Simulation summary

| compound | space group | case | functional | remark | result |
|---|---|---|---|---|---|
| Si(100)-(2×1), with one H on each dimer atom | - | reaction Si-H* + SbCl3 → Si-SbCl2* + HCl (ligand exchange on a hydrogen-ended surface), 1.18 nm² cell | transition-state theory on r2SCAN+rVV10 | not checked against measurements; a lower path may exist | log10 of the rate of crossing the barrier in s⁻¹ (from the gas at 1 Torr, per free site, 100 °C) -17.6; log10 of the rate of crossing the barrier in s⁻¹ (from the gas at 1 Torr, per free site, 200 °C) -13.5; log10 of the rate of crossing the barrier in s⁻¹ (from the gas at 1 Torr, per free site, 300 °C) -10.8; log10 of the rate of crossing the barrier in s⁻¹ (from the gas at 1 Torr, per free site, 400 °C) -8.9; log10 of the rate constant of crossing the barrier in s⁻¹ (from the adsorbed state, 100 °C) -10.8; log10 of the rate constant of crossing the barrier in s⁻¹ (from the adsorbed state, 200 °C) -5.8 |
| diamond (C) | - | Se_C, charge -1, spin 1/2, about Cs symmetry, nucleus: C with 4 C at 1.52 to 1.56 Å, 2.54 Å from the atom with the most spin | DD-PBE0 on HSE06 geometries | this charge is never the stable one; probably depends on the cell's size | isotropic ¹³C hyperfine coupling a 38.5 MHz; axial ¹³C hyperfine coupling b (A∥ = a + 2b) 0.57 MHz; net spin on the atom (in its Voronoi cell) 0.013 electrons |
| rutile SnO2(110), hydroxylated with 4.7 terminal OH/nm² and 4.7 bridging OH/nm² | - | reaction O-H* + Sn(NEtMe)4 → O-Sn(NEtMe)3* + HNEtMe (first ligand exchange), lateral cell area of 1.29 nm² | HSE06-D3(BJ)//r2SCAN+rVV10 | not checked against measurements; other bonds change too; sensitive to the slab's thickness | adsorption energy before reaction (negative if bound) -1.13 eV; reaction energy (from the separated reactants to the separated products) -1.08 eV; reaction energy (from the separated reactants to the adsorbed products, before desorption) -1.97 eV; desorption energy of the gaseous product 0.89 eV |
| quartz (SiO2) | P3221 | (S_O + Sn_Si) complex, charge +1, spin 1/2, about C1 symmetry, nucleus: O with 2 Si at 1.62 Å, 3.3 Å from the atom with the most spin | HSE | - | net p spin on the atom (in its PAW sphere) 0.009 electrons |
| an O vacancy with added H near the interface of amorphous ZrO2 on amorphous SiO2 | - | 1.2 Å into the amorphous ZrO2 from interface 1 | HISS | one site in one model; the defect moves or rebonds away from this site; a lower structure may be missing; the passivant doesn't stay bonded at the defect; includes a wider rearrangement of the stack; an unsure charge correction; its depth differs with its charge; not checked against measurements | binding energy (positive if bound) relative to a free H atom (Fermi level at the VBM of amorphous ZrO2) 6.49 eV; binding energy (positive if bound) relative to a free H atom (Fermi level at mid-gap of amorphous ZrO2) 3.57 eV |
| c-[C(O)CH2CH2CCHCH2CH2CH]* + O* → c-[C(O)CCH2CH2CHCCH2CH2]* + OH* on Pt(111) | - | - | harmonic transition-state theory on RPBE//rev-vdW-DF2 | - | log10 of the forward rate constant in s⁻¹ (200 °C, per site at unit coverages) 3.1; log10 of the forward rate constant in s⁻¹ (300 °C, per site at unit coverages) 4.9; log10 of the forward rate constant in s⁻¹ (400 °C, per site at unit coverages) 6.1; log10 of the backward rate constant in s⁻¹ (300 °C, per site at unit coverages) 4.4 |
| corundum (Al2O3) | - | (La_Al + V_O) complex, spin-1/2 center with charge +1 and roughly C1 symmetry | r2SCAN on HSE06 geometries | - | net spin on all the Al atoms 0.49 electrons; net spin on all the La atoms 0.22 electrons; net spin on all the O atoms 0.28 electrons |
| diffusion of the Ti self-interstitial along the coincidence interface of C54 TiSi2(001) with Ru(0001) | - | matched at 1:3 surface cells, rotated by 29.9°, Ru strained by 2% and 1.4%, with a the shortest axis and c the longest | GGA-PBEsol | the same calculation in r2SCAN missed its lab check; an idealized interface; metastable, as the host can rebuild around the defect; the defect's lowest form includes an antisite, and might come apart; a path might leave an antisite behind | migration barrier in the easiest direction minus the bulk's, plus the segregation energy 0.47 eV |
| Pt2Si | I4/mmm | isolated [110] nanowire with a diameter of 0.46 nm, made, 6-atom Pt4Si2 repeat unit, axial transport at 300 K | r²SCAN | not checked against measurements; partly reconstructed from the ideal cut; another spin state competes | ballistic conductance 2.08 G₀; ballistic conductance per cross-sectional area 0.968 ×10¹⁵ S/m²; ratio to the bulk's ballistic conductance per area 1.79; ratio to the bulk's conductivity (at the same constant relaxation time) 2.03 |
| one Nb_Ti substitutional defect at 0.2 Å depth under the TiN(100) surface | - | - | rev-vdW-DF2 | - | height of Nb above the clean surface's top atoms -0.16 Å; displacement of Nb from the lattice site 0.01 Å; distance from Nb to the nearest N 2.02 Å; distance from Nb to the nearest Ti 2.94 Å; Bader charge of Nb 1.82 e; largest displacement of a host atom 0.05 Å |
| pristine copper (111) substrate | - | surface Cu atom (bonded to H and 9 Cu, and to Si of the adsorbate; level with the adsorbate-free surface's top heavy atom; one of 2 alike) beside intact adsorbed SiH3(NEt2), surface coverage 1.14 nm⁻² | RPBE ΔSCF on r2SCAN+rVV10 geometries | its lab check passed, but had no case like this | core-level Cu 2p3/2 binding energy (from the Fermi level, calibrated to one measured line) 933.38 eV; core-level Cu 2p3/2 binding-energy shift (relative to the substrate's own line) 0.57 eV |
| Ga-site-doped GaN (P63mc, [Y]/([Y]+[Ga]) = 6.25%, N_Y = 2.7×10²¹ cm⁻³) | - | periodic charge-neutral doping, pristine r2SCAN lattice constants, SOC not included | r²SCAN | not checked against measurements | dopant scattering potential for electrons (rms matrix element times cell volume, between states 0.61 Å⁻¹ apart and 1.21 eV from the band edge) 37 eV Å³ |
| periodic (101) heterostructure of rutile-structured TiO2 and SiO2 | - | 3/1 cation-layer stacking, stress-free P21/c structure, axes of ideal rutile, monodomain, clamped-cell response at 0 K | r2SCAN+rVV10 with PBEsol's Born charges and ε∞ | this method missed its lab check; undoped rutile TiO2 comes out much too soft | permittivity between fields of ±1 MV/cm (normal to the layers) 86.2; polarization induced by 1 MV/cm (normal to the layers) 7.54 μC/cm²; energy density stored at 1 MV/cm (normal to the layers) 3.71 J/cm³ |
| (Ca, Nb) co-doped monoclinic HfO2 (P21/c) with 6.25% Ca and 12.5% Nb on the cation sites | - | fully relaxed, single Hf26Nb4Ca2O64 SQS | r2SCAN+rVV10 | not checked against measurements | calculated band gap (counting any defect levels) 3.47 eV |
| reaction Ir(EtCp)(cod)* → Ir(cyclo[C(CHCH3)CHCHCHCH])(cod)* + H* on Al/Ir-terminated IrAl(110) | - | cod: 1,5-cyclooctadiene | harmonic transition-state theory on r2SCAN+rVV10//rev-vdW-DF2 | the same calculation in rev-vdW-DF2 missed its lab check on barriers; an adsorbate's ring lies on the surface, and has nearly left its metal | log10 of the backward rate constant in s⁻¹ (300 °C, per site at unit coverages) -7.6 |
| pristine Mo(110) slab | - | band of the symmetric Mo-F stretch of F bonded to three Mo (one mode per cell) at the reacting site before the step F* + H* → HF (earlier: HF dissociates at a bond to H), A_cell = 1.1 nm² | r2SCAN+rVV10 | - | Cartesian force constant between the bond's two atoms (along the bond) 5.8 eV/Å² |
| HfSiO4 | I41/amd | B on Si's site next to Ti on Hf's site, charge 0, spin 1/2, about Cs symmetry, nucleus: Ti with 8 O at 1.98 to 2.28 Å, part of the defect, 2.03 Å from the atom with the most spin | DD-PBE0 on HSE06 geometries | transition-metal guests' couplings missed their lab check; a lower, rearranged state exists; the orbital term is left out, and may be large | axial ⁴⁷Ti hyperfine coupling b (A∥ = a + 2b) 0.21 MHz |
| a-Al2O3/a-InGaZnO4 stack | - | O atom (bonded to 3 Al at 1.77 to 1.88 Å; 4.1 Å from the defect's centre; 3.7 Å into the amorphous Al2O3 from the interface) at an O vacancy with added 2 F (charge 0; 2.4 Å into the amorphous Al2O3 from the interface) in a stack | PBEsol ΔSCF on HSE06 geometries | atoms' shifts narrowly missed their lab check; one small model of the interface | core-level O 1s binding-energy shift (relative to the same atom without the defect) 0.50 eV; initial-state part of the O 1s shift (relative to the same atom without the defect) 0.69 eV; final-state (screening) part of the O 1s shift (relative to the same atom without the defect) -0.19 eV |
| La in place of Zr paired with a vacancy of O at the 180° domain wall on (100) in polar orthorhombic (Pca21) ZrO2 | - | with the tetragonal pattern reversed and the polar layers in register, charge +1, defect at (0, 0, 0) and (-0.25, -0.25, 0.25) of the non-polar parent's cell, 3-fold O site, one defect per 51 Å² of wall | r2SCAN+rVV10 | not checked against measurements; a lower state, in which the wall leaves or distant rows reverse, isn't counted; the wall slides freely from some places; the wall is held partway through a step, so it depends on the defects' spacing; uncorrected for its images' field, which can attract the wall | binding energy to the wall (positive if they attract) 0.989 eV |
| Zn substituting for Al at the Σ5 (310)[001] symmetric tilt grain boundary in θ-CuAl2 | - | boundary loaded with 1.1 solute atoms per nm² | r²SCAN | may include another fault beside the boundary | shortest Zn-Cu distance 2.37 Å; shortest Zn-Al distance 2.63 Å; Bader charge of the Zn solute -0.31 e; expansion normal to the boundary, relative to the clean one 0.00 Å |
| O vacancy close to the o-Hf0.5Zr0.5O2(100)/a-Al2O3 heterointerface | - | 0.1 Å into the orthorhombic Hf0.5Zr0.5O2 from interface 2, total charge +1, reaction: H in the O vacancy → the vacancy + H on a nearby anion | r²SCAN | one path at one site in one model; the reactants have a lower arrangement; the products have a lower arrangement; not checked against measurements | reaction energy (final less initial state) 2.69 eV |
| hexagonal La2O3 | P-3m1 | Cr_La, charge -1, spin 2, about C1 symmetry, nucleus: La with 7 O at 2.34 to 2.80 Å, 4.03 Å from the atom with the most spin | r2SCAN on HSE06 geometries | - | net spin on the atom (in its Voronoi cell) 0.006 electrons |
| α-quartz GeO2 | - | (P_Ge + V_O) complex, charge -1, C1 symmetry, local vibrational mode: the 6th highest of 7, mostly of atoms other than the defect's P, in a phonon gap | r²SCAN | its lab check passed, but had no case like this | harmonic wavenumber 386 cm-1 |
| Ge(100)-(2×1), with one OH and one H on each dimer, and every OH on the same side of the row | - | those unreacted Ge-H bonds that were held in place (3 per cell) around the step O-H* + MoO2Cl2 → O-MoO2Cl* + HCl, 1.3 nm² cell | finite-field PBEsol | not checked against measurements; each bond is taken as a local mode | summed infrared intensity of their stretches (before the step, field normal to the surface) 56 km/mol |
| wurtzite ZnO | P63mc | (Cu_Zn + N_O) complex, charge +3, spin 1/2, about Cs symmetry, nucleus: Cu with 2 O at 1.81 Å and 1 N at 1.88 Å, part of the defect, 1.88 Å from the atom with the most spin | DD-PBE0 on HSE06 geometries | transition-metal guests' couplings missed their lab check; may be spin-contaminated; the orbital term is left out, and may be large | axial ⁶³Cu hyperfine coupling b (A∥ = a + 2b) 160 MHz |
| clean InAs(001)-β2(2×4) | - | reaction In(CH3)3(g) → In(CH3)2* + CH3* (dissociative adsorption) at the two atoms of one dimer (bare As and bare As), the dimer is a top one, 2.96 nm² cell | HSE06-D3(BJ)//r2SCAN+rVV10 | r2SCAN+rVV10 missed its lab check on barriers; a barrierless path may exist | activation barrier (from the adsorbed state) 1.15 eV; transition-state energy (relative to the separated reactants) 0.24 eV; reverse barrier 2.08 eV; overall barrier (largest rise from any state to a later one) 1.15 eV |
| amorphous In-Ga oxide (In:Ga = 1:1) | - | O atom (neighbours In at 2.08 Å (which has 5 O), In at 2.10 Å (6 O), In at 2.13 Å (5 O); 2.38 Å from the defect) at an O vacancy (charge +2; the missing O was bonded to 3 In and 1 Ga; nearest metals In at 2.1 Å, Ga at 2.2 Å, In at 2.3 Å, In at 2.6 Å and Ga at 3.4 Å), 1 eV broadening, energy scale calibrated to ZnO's measured peak | r2SCAN with half a core hole | not checked against measurements; a learned potential made the glass | peak cross-section of the O K-edge absorption (1st of 3 peaks) 1.18 Mb; peak cross-section of the O K-edge absorption (2nd of 3 peaks) 0.64 Mb; peak cross-section of the O K-edge absorption (3rd of 3 peaks) 0.73 Mb |
| TiSi2 | Cmcm | dissolved Ir, rich limits set by the pure elements or spontaneous vacancies, ignoring other compounds | PBEsol on r2SCAN geometries | not checked against measurements | equilibrium activation energy of diffusion as an interstitial, from its most stable site (Ti-rich) 5.50 eV; equilibrium activation energy of diffusion as an interstitial, from its most stable site (Si-rich) 4.50 eV |
| a-In-Zn-O (cation ratio In:Zn = 1:5) | - | Zn atom (bonded to 4 O at 1.94 to 2.06 Å), quenched structure 3, no defects | r²SCAN | such values missed their lab check; a learned potential made the glass | quadrupole coupling C_Q of ⁶⁷Zn 19.4 MHz; field-gradient asymmetry η 0.85 |
| gaseous ReO(NH2) | - | name: amidooxorhenium | G0W0@ωB97X-D3(BJ)//ωB97X-D3(BJ) | not checked against measurements | binding energy of occupied level 7 (counted from the highest, with levels of like energy grouped) 12.5 eV; binding energy of occupied level 8 (counted from the highest, with levels of like energy grouped) 13.1 eV; binding energy of occupied level 9 (counted from the highest, with levels of like energy grouped) 13.4 eV; binding energy of occupied level 10 (counted from the highest, with levels of like energy grouped) 13.6 eV; binding energy of occupied level 11 (counted from the highest, with levels of like energy grouped) 15.7 eV; binding energy of occupied level 12 (counted from the highest, with levels of like energy grouped) 17.8 eV |
| an N vacancy with added F near the interface of Si3N4 on the polar faces of Al0.25Ga0.75N | - | 1.4 Å into the Al0.25Ga0.75N from interface 1, the metal face, (0001), of Al0.25Ga0.75N against Si3N4 | HISS | one site in one model; not checked against measurements | binding energy (positive if bound) relative to a free F atom (charge +2 before and after) 6.47 eV; binding energy (positive if bound) relative to a free F atom (charge +1 before and after) 3.82 eV; binding energy (positive if bound) relative to a free F atom (charge 0 before and after) 4.67 eV; binding energy (positive if bound) relative to a free F atom (Fermi level at the VBM of Al0.25Ga0.75N) 5.30 eV; binding energy (positive if bound) relative to a free F atom (Fermi level at mid-gap of Al0.25Ga0.75N) 5.16 eV; binding energy (positive if bound) relative to a free F atom (Fermi level at the CBM of Al0.25Ga0.75N) 4.09 eV |
| rhombohedral Bi2Te3 | R-3m | Mg on Bi's site, in the growth that favours it most, with chemical potentials relative to the elements of -1.96 eV for Mg and -0.54 eV for Bi | r2SCAN+rVV10 with HSE06 band edges | not checked against measurements | formation energy with Fermi level at valence band top (charge +1) 1.25 eV; formation energy with Fermi level at valence band top (charge -1) 0.67 eV; formation energy with Fermi level in mid gap 0.24 eV |